Relaxed structures from a DFT study of these cases:
- a 2-atom Re cluster on α-cristobalite SiO2(101) with 2.4 OSiMe3 and 2.4 OH per nm²
- a single Re adatom on α-cristobalite SiO2(101) with 2.4 OSiMe3 and 2.4 OH per nm²
- a 3-atom Re cluster on α-cristobalite SiO2(101) with 2.4 OSiMe3 and 2.4 OH per nm²
- a 4-atom Re cluster on α-cristobalite SiO2(101) with 2.4 OSiMe3 and 2.4 OH per nm²
- a 5-atom Re cluster on α-cristobalite SiO2(101) with 2.4 OSiMe3 and 2.4 OH per nm²
- a 6-atom Re cluster on α-cristobalite SiO2(101) with 2.4 OSiMe3 and 2.4 OH per nm²

They can include metastable forms and reference structures, such as a clean host or a free molecule. Learned potentials proposed many of the starting structures, and made any amorphous part.

A slab (C12H48O64Re4Si36, net moment 2 μB), relaxed in rev-vdW-DF2 with the first 40 atoms held:
164
Lattice="12.8567 0 0 -2.0524 12.6918 0 0 0 30.6" pbc="T T F"
H 7.08 2.814 2
H 3.353 5.987 2
H -0.375 9.16 2
H 8.755 12.333 2
H 1.73 0.184 2.474
H 10.859 3.357 2.474
H 7.132 6.53 2.474
H 3.405 9.703 2.474
O 5.86 1.102 3.332
O 2.133 4.275 3.332
O 11.262 7.448 3.332
O 7.535 10.621 3.332
Si 6.589 2.542 3.355
Si 2.862 5.715 3.355
Si -0.866 8.888 3.355
Si 8.264 12.061 3.355
Si 2.254 0.294 3.843
O 9.266 0.518 3.774
Si 11.383 3.467 3.843
O 5.539 3.691 3.774
Si 7.656 6.64 3.843
O 1.812 6.864 3.774
Si 3.929 9.813 3.843
O 10.942 10.037 3.774
O 0 2.816 3.898
O 9.129 5.989 3.898
O 5.402 9.162 3.898
O 1.675 12.335 3.898
Si 5.232 0.017 4.345
O 2.383 1.84 4.29
Si 1.505 3.19 4.345
O 11.512 5.013 4.29
Si 10.634 6.363 4.345
O 7.785 8.186 4.29
Si 6.907 9.536 4.345
O 4.058 11.358 4.29
O 7.806 2.577 4.414
O 4.078 5.75 4.414
O 0.351 8.923 4.414
O 9.48 12.096 4.414
Si 9.11 1.714 4.871
O 10.417 2.676 4.89
Si 5.377 4.892 4.855
O 6.691 5.846 4.892
Si 1.645 8.063 4.856
O 2.963 9.014 4.894
Si 10.778 11.232 4.869
O -0.763 12.185 4.893
O 5.199 0.652 5.848
O 10.738 6.991 5.842
O 1.55 3.804 5.86
O 6.935 10.157 5.864
O 5.152 4.298 6.345
O 1.38 7.465 6.34
O 8.948 1.11 6.37
O 10.551 10.622 6.358
O 9.693 4.994 7.207
O 5.833 8.213 7.227
O 0.57 1.829 7.284
Si 10.289 6.503 7.32
O 2.141 11.398 7.329
Si 4.831 0.202 7.366
Si 1.151 3.345 7.374
Si 6.497 9.691 7.361
O 3.603 6.848 7.624
O 7.403 3.784 7.658
O -0.104 10.015 7.736
O 11.157 0.589 7.827
Si 5.895 4.348 7.786
Si 2.114 7.478 7.784
O 9.116 7.501 7.837
Si -1.615 10.618 7.833
Si 9.636 1.138 7.852
O 0.03 4.367 7.967
O 5.383 10.685 8.011
O 3.743 1.193 8.062
O 6.19 0.302 8.242
Si 5.058 7.213 8.249
Si 8.881 4.065 8.275
Si 1.372 10.365 8.331
Si 12.665 0.882 8.383
O 2.448 3.451 8.358
O 5.942 5.859 8.406
O 11.515 6.571 8.382
O 2.255 8.992 8.389
O 7.76 9.685 8.385
O 9.633 2.646 8.468
O -1.494 12.118 8.453
O 8.776 0.153 8.811
O 5.069 3.404 8.802
O 1.264 6.582 8.824
O 10.361 9.669 8.821
Si 3.682 2.567 8.932
Si -0.086 5.677 8.92
Si 9.01 8.763 8.864
Si 5.305 12.061 8.88
O 8.825 4.783 9.748
O 4.906 7.857 9.747
O -0.06 1.696 9.765
H 8.528 5.711 9.779
H 4.282 8.602 9.815
O 1.304 10.938 9.86
H 0.639 11.626 10.038
O 8.797 8.12 10.337
H 6.472 2.253 10.384
O 4.924 11.751 10.428
O 3.543 2.256 10.525
O -0.276 5.291 10.483
H 3.839 5.28 10.519
H 12.43 1.478 10.666
H 8.164 1.756 10.666
H 2.095 5.12 10.833
H 11.261 8.236 10.782
H 6.127 9.521 10.847
H 0.176 8.23 10.943
C 7.163 1.824 11.121
C 3.089 4.999 11.276
H 6.298 6.503 11.425
C -0.769 7.958 11.444
H 10.099 4.761 11.645
H 7.361 10.589 11.562
Si 6.697 0.112 11.699
H 4.211 0.171 11.666
C 6.807 9.646 11.692
Si 8.003 8.245 11.81
Si 3.458 3.271 11.853
Si -0.683 6.141 11.868
H 7.257 2.521 11.963
H 1.382 2.143 12.08
H 3.199 5.709 12.108
H 7.772 5.743 12.087
C 7.123 6.627 12.144
C 2.927 12.463 12.341
H -0.832 8.569 12.357
H 2.783 11.373 12.407
H 6.815 12.375 12.383
H 5.776 3.962 12.464
C 10.604 5.285 12.481
Re 10.928 2.586 12.622
H 6.203 9.718 12.609
H 9.865 9.522 12.736
C 2.137 2.438 12.922
C 4.965 3.401 12.948
H 9.85 5.946 12.929
H 1.472 6.574 13.077
C 9.24 8.704 13.148
C 5.887 12.477 13.095
Re -0.029 1.511 13.227
H 6.683 6.652 13.155
H 4.832 0.195 13.345
H 5.354 2.445 13.316
H 10.875 4.587 13.328
C 0.56 5.99 13.257
Re 10.231 0.521 13.372
H 2.587 1.544 13.385
Re 10.09 12.016 13.442
H 0.829 4.95 13.477
H 9.915 7.916 13.5
H 7.917 0.689 13.742
H 1.772 3.137 13.697
H 5.744 11.575 13.701
H 4.64 3.987 13.826
H 8.694 9.102 14.018
H 0.076 6.398 14.161

A slab (C12H48O64Re4Si36), relaxed in PBEsol with the first 40 atoms held:
164
Lattice="12.8567 0 0 -2.0524 12.6918 0 0 0 30.6" pbc="T T F"
H 7.08 2.814 2
H 3.353 5.987 2
H -0.375 9.16 2
H 8.755 12.333 2
H 1.73 0.184 2.474
H 10.859 3.357 2.474
H 7.132 6.53 2.474
H 3.405 9.703 2.474
O 5.86 1.102 3.332
O 2.133 4.275 3.332
O 11.262 7.448 3.332
O 7.535 10.621 3.332
Si 6.589 2.542 3.355
Si 2.862 5.715 3.355
Si -0.866 8.888 3.355
Si 8.264 12.061 3.355
Si 2.254 0.294 3.843
O 9.266 0.518 3.774
Si 11.383 3.467 3.843
O 5.539 3.691 3.774
Si 7.656 6.64 3.843
O 1.812 6.864 3.774
Si 3.929 9.813 3.843
O 10.942 10.037 3.774
O 0 2.816 3.898
O 9.129 5.989 3.898
O 5.402 9.162 3.898
O 1.675 12.335 3.898
Si 5.232 0.017 4.345
O 2.383 1.84 4.29
Si 1.505 3.19 4.345
O 11.512 5.013 4.29
Si 10.634 6.363 4.345
O 7.785 8.186 4.29
Si 6.907 9.536 4.345
O 4.058 11.358 4.29
O 7.806 2.577 4.414
O 4.078 5.75 4.414
O 0.351 8.923 4.414
O 9.48 12.096 4.414
Si 9.107 1.724 4.845
O 10.419 2.671 4.881
Si 5.376 4.885 4.855
O 6.685 5.842 4.881
Si 1.655 8.066 4.855
O 2.959 9.025 4.882
Si 10.773 11.235 4.857
O -0.764 12.179 4.882
O 5.316 0.603 5.868
O 1.562 3.804 5.854
O 10.689 6.978 5.851
O 6.912 10.139 5.871
O 8.879 1.139 6.332
O 5.149 4.226 6.315
O 10.495 10.647 6.342
O 1.475 7.486 6.358
O 0.554 1.779 7.18
O 9.542 5.028 7.171
Si 1.149 3.281 7.334
Si 10.239 6.485 7.331
O 5.899 8.218 7.318
O 2.216 11.347 7.254
Si 4.893 0.162 7.371
Si 6.548 9.695 7.399
O -0.135 10.134 7.596
O 11.104 0.598 7.664
O 7.351 3.633 7.711
Si 9.609 1.192 7.774
Si 5.857 4.266 7.775
O 3.667 6.959 7.8
Si 2.134 7.428 7.839
Si -1.658 10.662 7.802
O 3.769 1.175 7.938
O -0.027 4.223 7.951
O 9.147 7.505 7.951
O 5.484 10.712 8.101
Si 1.306 10.441 8.225
Si 12.585 0.884 8.264
Si 8.823 4.052 8.259
O 6.01 5.791 8.276
O 11.512 6.458 8.335
O 6.122 0.19 8.432
O 9.703 2.695 8.387
O 2.394 3.351 8.364
Si 5.184 7.191 8.368
O 7.858 9.745 8.357
O -1.597 12.144 8.447
O 2.016 8.957 8.487
O 1.264 6.422 8.74
O 8.741 0.276 8.772
O 4.981 3.39 8.814
O 10.436 9.665 8.818
Si 3.645 2.472 8.919
Si -0.104 5.562 8.87
Si 9.058 8.809 8.916
Si 5.36 12.065 8.979
O 12.573 1.595 9.725
O 8.808 4.727 9.742
O 1.127 11.047 9.737
H 12.324 2.535 9.77
H 8.295 5.547 9.845
O 5.288 7.663 9.894
H 7.381 2.301 10.127
H 1.97 11.362 10.227
H 4.446 8.132 10.314
O 3.434 2.003 10.434
O -0.287 5.117 10.414
O 8.831 8.334 10.434
Re 2.447 9.258 10.644
O 5.385 11.941 10.642
H -0.051 8.138 10.717
H 10.235 1.435 10.808
H 6.208 9.396 11.036
H 8.337 12.383 11.048
H 11.07 7.834 11.065
C 7.202 2.039 11.18
H 6.117 1.91 11.306
H 6.566 6.431 11.448
C 9.95 0.607 11.471
C -0.766 7.737 11.461
Re 4.236 10.301 11.603
Si 8.1 0.498 11.679
H 2.14 6.024 11.704
H 7.528 2.898 11.789
H 0.991 3.382 11.758
Si -0.285 5.992 11.851
Si 8.111 8.283 11.939
H 7.26 10.61 11.913
H 0.684 1.643 11.958
C 6.8 9.612 11.96
Si 3.109 2.119 12.062
H 8.112 5.797 12.132
H 4.053 4.419 12.214
C 7.363 6.603 12.191
C 1.303 2.482 12.311
H -0.65 8.377 12.35
Re 2.941 7.948 12.434
H 10.42 0.782 12.453
H 10.399 5.042 12.544
H 0.705 12.41 12.53
H 4.499 0.083 12.587
C 1.454 6.032 12.588
H 5.227 3.228 12.806
C 4.158 3.485 12.789
C 3.495 0.474 12.854
H 6.162 9.511 12.865
C 11.402 5.108 12.996
H 9.967 9.558 13.011
H 11.754 4.084 13.196
H 6.898 6.554 13.19
H 1.444 7.029 13.212
Re 2.679 10.074 13.209
H 1.704 5.214 13.281
C 9.374 8.662 13.255
H 1.099 2.644 13.383
H 10.071 7.825 13.413
C 7.745 0.077 13.454
H 4.635 12.52 13.633
H 3.844 3.69 13.826
H 6.295 11.925 13.822
H 3.432 0.571 13.951
H 8.025 0.972 14.041
H 11.318 5.634 13.961
H 8.851 8.85 14.207

A slab (C12H48O64Re4Si36, net moment 2 μB), relaxed in rev-vdW-DF2 with the first 40 atoms held:
164
Lattice="12.8567 0 0 -2.0524 12.6918 0 0 0 30.6" pbc="T T F"
H 7.08 2.814 2
H 3.353 5.987 2
H -0.375 9.16 2
H 8.755 12.333 2
H 1.73 0.184 2.474
H 10.859 3.357 2.474
H 7.132 6.53 2.474
H 3.405 9.703 2.474
O 5.86 1.102 3.332
O 2.133 4.275 3.332
O 11.262 7.448 3.332
O 7.535 10.621 3.332
Si 6.589 2.542 3.355
Si 2.862 5.715 3.355
Si -0.866 8.888 3.355
Si 8.264 12.061 3.355
Si 2.254 0.294 3.843
O 9.266 0.518 3.774
Si 11.383 3.467 3.843
O 5.539 3.691 3.774
Si 7.656 6.64 3.843
O 1.812 6.864 3.774
Si 3.929 9.813 3.843
O 10.942 10.037 3.774
O 0 2.816 3.898
O 9.129 5.989 3.898
O 5.402 9.162 3.898
O 1.675 12.335 3.898
Si 5.232 0.017 4.345
O 2.383 1.84 4.29
Si 1.505 3.19 4.345
O 11.512 5.013 4.29
Si 10.634 6.363 4.345
O 7.785 8.186 4.29
Si 6.907 9.536 4.345
O 4.058 11.358 4.29
O 7.806 2.577 4.414
O 4.078 5.75 4.414
O 0.351 8.923 4.414
O 9.48 12.096 4.414
Si 9.107 1.722 4.849
O 10.421 2.673 4.891
Si 5.375 4.883 4.864
O 6.687 5.842 4.891
Si 1.652 8.063 4.862
O 2.959 9.027 4.894
Si 10.769 11.23 4.862
O -0.763 12.176 4.894
O 1.567 3.825 5.847
O 10.696 6.995 5.845
O 5.313 0.6 5.873
O 6.903 10.16 5.873
O 8.882 1.126 6.333
O 5.152 4.222 6.329
O 10.453 10.624 6.335
O 1.461 7.472 6.363
O 0.514 1.831 7.185
O 9.495 5.071 7.17
Si 1.107 3.339 7.328
Si 10.198 6.532 7.32
O 5.823 8.265 7.297
O 2.116 11.414 7.311
Si 4.846 0.212 7.378
Si 6.493 9.736 7.401
O -0.183 10.034 7.559
O 11.102 0.571 7.7
Si 9.615 1.201 7.776
O 7.336 3.631 7.771
Si 5.847 4.293 7.8
O 3.634 6.924 7.834
Si -1.683 10.641 7.789
O 3.73 1.267 7.887
O -0.076 4.309 7.888
Si 2.111 7.443 7.852
O 9.094 7.579 7.876
O 5.421 10.766 8.093
Si 1.237 10.412 8.213
Si 12.6 0.876 8.263
Si 8.825 4.069 8.271
O 6.023 5.832 8.263
O 9.732 2.72 8.354
O 2.332 3.424 8.389
O 11.446 6.519 8.361
Si 5.159 7.215 8.364
O 7.777 9.775 8.403
O -1.532 12.149 8.37
O 6.06 0.232 8.463
O 2.048 8.991 8.472
O 8.71 0.324 8.778
O 4.93 3.463 8.849
O 1.206 6.487 8.781
O 10.368 9.718 8.845
Si 3.593 2.534 8.913
Si -0.161 5.609 8.867
Si 9 8.831 8.914
Si 5.324 12.121 8.985
O -0.24 1.535 9.751
O 8.851 4.735 9.764
O 0.941 10.928 9.754
H 12.289 2.442 9.872
H 8.343 5.554 9.9
O 5.279 7.721 9.882
H 7.255 2.352 10.103
H 1.447 11.654 10.176
H 4.445 8.154 10.326
O 3.371 1.972 10.402
O -0.351 5.113 10.398
O 8.796 8.257 10.405
H -0.154 8.095 10.61
O 5.341 11.994 10.65
Re 2.427 9.308 10.759
H 10.104 1.677 10.865
H 10.979 7.867 10.992
H 6.338 9.602 10.994
H 8.304 12.617 10.954
C 7.073 2.091 11.153
H 5.996 1.905 11.263
C -0.862 7.752 11.383
C 9.88 0.779 11.458
H 6.513 6.435 11.466
Si 8.028 0.584 11.678
H 0.847 3.334 11.68
H 3.858 4.716 11.69
Re 4.224 10.323 11.704
H 7.343 2.967 11.764
Si -0.45 5.994 11.836
H 1.995 6.001 11.878
Si 8.109 8.275 11.937
C 6.904 9.7 11.941
Si 3.115 2.348 12.021
H 7.43 10.665 11.963
H 0.758 1.608 12.094
C 7.274 6.634 12.233
H -0.721 8.426 12.242
C 1.282 2.55 12.313
H 10.181 5.038 12.342
H 7.996 5.805 12.272
H 10.359 0.897 12.443
H 5.159 3.737 12.383
C 4.074 3.91 12.411
Re 2.87 7.994 12.561
C 1.234 6.027 12.689
H 3.066 0.01 12.835
H 4.737 0.59 12.778
H 6.231 9.613 12.821
C 11.143 5.094 12.873
C 3.707 0.889 13.02
H 9.988 9.512 13.021
H 11.482 4.064 13.066
H 6.753 6.666 13.204
H 1.228 7.023 13.253
C 9.385 8.623 13.257
H 1.098 2.81 13.368
H 3.821 4.288 13.414
H 1.441 5.218 13.401
H 10.063 7.78 13.436
Re 2.772 10.121 13.438
C 7.718 0.184 13.472
H 4.617 12.688 13.732
H 10.982 5.583 13.846
H 6.253 12.018 13.828
H 8.068 1.073 14.03
H 3.661 1.115 14.097
H 8.847 8.823 14.198

A slab (C12H48O64Re5Si36, net moment 3 μB), relaxed in r2SCAN+rVV10 with the first 40 atoms held:
165
Lattice="12.8567 0 0 -2.0524 12.6918 0 0 0 30.6" pbc="T T F"
H 7.08 2.814 2
H 3.353 5.987 2
H -0.375 9.16 2
H 8.755 12.333 2
H 1.73 0.184 2.474
H 10.859 3.357 2.474
H 7.132 6.53 2.474
H 3.405 9.703 2.474
O 5.86 1.102 3.332
O 2.133 4.275 3.332
O 11.262 7.448 3.332
O 7.535 10.621 3.332
Si 6.589 2.542 3.355
Si 2.862 5.715 3.355
Si -0.866 8.888 3.355
Si 8.264 12.061 3.355
Si 2.254 0.294 3.843
O 9.266 0.518 3.774
Si 11.383 3.467 3.843
O 5.539 3.691 3.774
Si 7.656 6.64 3.843
O 1.812 6.864 3.774
Si 3.929 9.813 3.843
O 10.942 10.037 3.774
O 0 2.816 3.898
O 9.129 5.989 3.898
O 5.402 9.162 3.898
O 1.675 12.335 3.898
Si 5.232 0.017 4.345
O 2.383 1.84 4.29
Si 1.505 3.19 4.345
O 11.512 5.013 4.29
Si 10.634 6.363 4.345
O 7.785 8.186 4.29
Si 6.907 9.536 4.345
O 4.058 11.358 4.29
O 7.806 2.577 4.414
O 4.078 5.75 4.414
O 0.351 8.923 4.414
O 9.48 12.096 4.414
Si 9.104 1.722 4.836
Si 5.377 4.893 4.845
Si 1.649 8.069 4.838
O 10.41 2.672 4.865
O 6.681 5.845 4.866
O 2.957 9.016 4.865
Si 10.778 11.236 4.854
O -0.774 12.191 4.864
O 5.274 0.625 5.842
O 1.516 3.802 5.85
O 10.67 7.004 5.826
O 6.935 10.153 5.845
O 8.892 1.122 6.314
O 5.178 4.298 6.331
O 1.436 7.475 6.318
O 10.593 10.642 6.345
O 9.619 5.064 7.218
Si 4.842 0.182 7.333
O 0.502 1.881 7.305
Si 10.255 6.548 7.316
O 5.876 8.227 7.255
Si 6.506 9.713 7.338
O 2.125 11.403 7.256
Si 1.126 3.369 7.359
O 11.106 0.58 7.663
O 7.383 3.763 7.704
O 3.644 6.921 7.666
Si 9.607 1.16 7.757
Si 5.876 4.326 7.787
Si 2.147 7.513 7.764
O -0.104 10.093 7.791
Si -1.611 10.669 7.827
O 3.743 1.22 7.899
O 9.142 7.558 7.909
O 5.401 10.726 7.94
O 0.021 4.367 7.993
O 6.122 0.235 8.314
Si 12.563 0.883 8.304
O 9.689 2.671 8.335
O 2.428 3.439 8.312
Si 8.876 4.062 8.251
O 11.547 6.597 8.273
Si 5.112 7.222 8.268
O 7.774 9.756 8.332
Si 1.397 10.408 8.314
O 5.935 5.836 8.378
O 2.226 9.018 8.354
O -1.542 12.179 8.409
O 8.734 0.238 8.741
O 1.291 6.577 8.747
Si 3.652 2.526 8.842
O 5.016 3.391 8.776
O 10.347 9.749 8.803
Si -0.08 5.731 8.864
Si 9.003 8.858 8.865
Si 5.323 12.062 8.855
O 12.473 1.487 9.805
O 8.886 4.676 9.752
O 5.058 7.825 9.775
O 1.45 11.011 9.814
H 12.075 2.353 9.928
H 8.43 5.51 9.895
H 4.623 8.673 9.911
H 0.908 11.771 10.043
H 0.01 8.515 10.319
O 3.407 2.056 10.362
O -0.311 5.418 10.423
O 8.721 8.355 10.364
O 5.149 11.68 10.405
H 7.657 2.118 10.677
H 11.19 8.225 10.778
H 5.96 1.717 10.946
H 3.974 5.044 11.12
C -0.638 8.178 11.132
H 9.872 0.264 11.36
C 6.957 1.664 11.385
H 0.941 3.697 11.411
H 2.319 6.806 11.363
H 6.386 9.878 11.391
H 6.928 6.012 11.472
H 5.312 4.035 11.673
Si -0.12 6.491 11.703
Si 3.209 2.791 11.834
Si 5.408 12.603 11.777
C 4.275 4.314 11.875
Si 8.09 8.137 11.866
H -0.513 8.9 11.949
H 0.898 2.07 12.108
C 1.404 3.039 12.146
H 8.571 5.669 12.055
C 7.719 6.341 12.154
C 1.663 6.603 12.213
H 5.674 8.462 12.158
C 6.545 9.119 12.156
C 7.221 12.625 12.213
H 6.972 2.285 12.286
H 7.609 11.66 12.541
H 2.027 5.722 12.738
H 4.237 4.811 12.847
H 10.65 5.763 12.843
H 9.651 9.771 12.818
H 3.315 11.745 12.792
H 3.246 0.625 12.908
H 1.743 7.465 12.897
H 9.446 0.645 13.025
H 1.237 3.462 13.14
C 11.71 5.813 13.098
H 10.28 8.091 13.06
C 9.393 8.73 13.098
H 6.591 9.62 13.125
C 4.359 11.833 13.104
H 4.853 1.384 13.179
C 3.784 1.583 13.151
H 7.32 6.226 13.167
H 12.033 4.799 13.346
H 4.701 10.821 13.329
H -1.032 6.429 13.996
H 4.388 12.4 14.038
H 3.466 2.017 14.114
H 8.933 8.704 14.096
Re 11.053 9.982 14.627
Re 0.524 10.319 14.588
Re 0.66 12.608 14.783
Re 2.249 8.916 14.994
Re -1.533 12.156 15.078

A slab (C12H48O64Re5Si36, net moment 3 μB), relaxed in r2SCAN+rVV10 with the first 40 atoms held:
165
Lattice="12.8567 0 0 -2.0524 12.6918 0 0 0 30.6" pbc="T T F"
H 7.08 2.814 2
H 3.353 5.987 2
H -0.375 9.16 2
H 8.755 12.333 2
H 1.73 0.184 2.474
H 10.859 3.357 2.474
H 7.132 6.53 2.474
H 3.405 9.703 2.474
O 5.86 1.102 3.332
O 2.133 4.275 3.332
O 11.262 7.448 3.332
O 7.535 10.621 3.332
Si 6.589 2.542 3.355
Si 2.862 5.715 3.355
Si -0.866 8.888 3.355
Si 8.264 12.061 3.355
Si 2.254 0.294 3.843
O 9.266 0.518 3.774
Si 11.383 3.467 3.843
O 5.539 3.691 3.774
Si 7.656 6.64 3.843
O 1.812 6.864 3.774
Si 3.929 9.813 3.843
O 10.942 10.037 3.774
O 0 2.816 3.898
O 9.129 5.989 3.898
O 5.402 9.162 3.898
O 1.675 12.335 3.898
Si 5.232 0.017 4.345
O 2.383 1.84 4.29
Si 1.505 3.19 4.345
O 11.512 5.013 4.29
Si 10.634 6.363 4.345
O 7.785 8.186 4.29
Si 6.907 9.536 4.345
O 4.058 11.358 4.29
O 7.806 2.577 4.414
O 4.078 5.75 4.414
O 0.351 8.923 4.414
O 9.48 12.096 4.414
Si 9.106 1.73 4.826
Si 5.374 4.891 4.847
Si 1.646 8.063 4.845
O 10.414 2.673 4.862
O 6.68 5.844 4.864
O 2.952 9.016 4.869
Si 10.778 11.236 4.857
O -0.77 12.183 4.864
O 5.294 0.613 5.847
O 1.633 3.804 5.831
O 10.668 7 5.835
O 6.851 10.139 5.852
O 8.878 1.161 6.305
O 5.16 4.293 6.329
O 1.415 7.464 6.326
O 10.586 10.665 6.361
O 0.489 1.873 7.169
O 9.449 5.133 7.173
Si 4.826 0.224 7.337
Si 1.124 3.354 7.29
Si 10.175 6.572 7.312
O 2.095 11.439 7.287
O 5.774 8.284 7.371
Si 6.425 9.761 7.371
O 11.078 0.659 7.667
Si 9.584 1.247 7.746
O -0.028 4.397 7.721
O 3.706 1.273 7.829
O 7.297 3.744 7.787
Si 5.801 4.351 7.811
O 3.555 6.891 7.765
Si 2.055 7.475 7.808
O 9.118 7.643 7.894
O -0.152 10.164 7.864
Si -1.666 10.731 7.864
O 5.363 10.806 8.003
Si 12.55 0.966 8.254
O 9.661 2.763 8.318
Si 8.793 4.125 8.259
O 11.423 6.514 8.333
O 7.749 9.848 8.287
Si 1.374 10.411 8.291
O 6.051 0.271 8.382
O 2.303 3.397 8.392
O 5.899 5.872 8.35
Si 5.023 7.238 8.359
O 2.134 9.001 8.361
O -1.6 12.243 8.428
O 8.694 0.332 8.702
O 4.893 3.457 8.793
Si -0.167 5.614 8.773
O 1.147 6.558 8.772
O 10.302 9.811 8.848
Si 3.583 2.515 8.865
Si 8.942 8.932 8.858
Si 5.303 12.151 8.906
O 12.524 1.688 9.7
O 8.849 4.794 9.742
H 12.257 2.613 9.769
O 1.5 11.02 9.834
H 8.355 5.611 9.872
O 4.969 7.82 9.857
H 1.266 11.939 10.03
H 7.588 2.384 10.197
O -0.374 4.919 10.213
O 3.415 1.906 10.34
H 4.14 8.039 10.336
O 8.551 8.428 10.331
O 5.252 11.932 10.502
H 10.098 1.3 10.894
H 10.466 7.142 10.903
H 6.075 1.948 10.977
H 8.121 12.247 11.043
C 7.152 2.022 11.129
H 3.298 4.873 11.123
H -0.754 7.819 11.063
C 9.759 0.458 11.499
C 11.36 7.158 11.524
H 6.162 10.023 11.458
Si 7.891 0.379 11.607
H 4.894 4.277 11.567
H 0.805 2.916 11.661
Si -0.777 5.476 11.728
Re 2.018 9.847 11.664
Si 3.236 2.497 11.901
H 7.341 2.781 11.894
H 10.057 4.108 11.923
C 3.839 4.263 11.853
H 1.479 6.195 11.892
H 5.815 8.298 11.907
Si 8.19 8.593 11.934
C 6.417 9.2 12.137
H 1.136 1.268 12.169
H 7.446 6.263 12.165
C 1.433 2.31 12.313
H 10.376 9.683 12.362
H 10.202 0.566 12.493
C 10.974 4.211 12.509
H 11.13 7.598 12.495
H 9.048 10.834 12.518
H 11.462 3.235 12.555
C 0.82 5.731 12.687
H 9.114 6.397 12.738
C 8.151 6.902 12.707
Re 4.022 9.349 12.709
C 9.354 9.807 12.724
H 3.757 4.761 12.823
H 4.117 0.403 12.908
C 4.223 1.479 13.091
H 5.283 1.726 13.087
H 1.312 4.847 13.082
Re 2.006 7.777 13.085
H 6.324 9.49 13.2
C 5.377 12.582 13.333
H 1.228 2.575 13.353
H 4.345 12.24 13.437
H 10.702 4.496 13.529
H 0.512 6.409 13.535
H 7.776 6.982 13.732
Re 0.981 9.896 13.71
H 6.024 11.789 13.715
H 9.365 9.677 13.81
H 7.577 0.758 13.985
H 3.849 1.663 14.104
Re 2.966 9.377 14.738
